Task: estimate the r²SCAN result for cesium pentafluoroaluminate (Cs2AlF5) (space group P4/mmm, tetragonal).
Answer: bulk modulus 29 GPa